DFT results

1. TaI3Br in Cm: hybrid DFT (HSE06) calculated direct band gap 1.55 eV, calculated band gap including spin-orbit coupling 1.19 eV
2. MoOCl3 in P-42_1m: r2SCAN+U+rVV10 (remark: the magnetic order is undecided) maximum atomic magnetic moment μ_max 0.42 Bohr magnetons, spontaneous magnetization 0.00 T, energy of the lowest non-ferromagnetic order relative to the ferromagnetic state 0.0 meV per magnetic atom
3. magnesium lead arsenide MgPb2As2 in R-3m: r2SCAN+rVV10 crystal density 7.46 g/cm^3, cohesive energy 3.11 eV atom⁻¹, total DOS at the Fermi energy 0.158 per eV per atom
4. intermetallic Fe2Ni in P-3m1: DFT (r2SCAN) volume 11.5 Å³ per atom
5. intermetallic Hf4Ag3 in I4/mmm: DFT (r2SCAN) volume 19.9 Å³ per atom
6. LuPdAs in P-62m: DFT (r2SCAN) volume 18.4 Å³ per atom
7. MnTeO3 in P6_3mc: r2SCAN+U crystal density 4.76 g/cm^3
8. ytterbium zirconium fluoride YbZrF6 in Fm-3m: DFT (r2SCAN) volume 19.9 Å³ per atom
9. BeB2O4 in C2/c: hybrid DFT (HSE06) calculated direct band gap 8.73 eV
10. LiGdSi in P-62m: DFT (r2SCAN) volume 20.7 Å³ per atom
11. ZrTcSi in P-62m: DFT (r2SCAN) ΔE_f -0.95 eV atom⁻¹
12. BaPb2(CO3)2F2 in R-3m: hybrid DFT (HSE06) calculated VBM–CBM gap 5.43 eV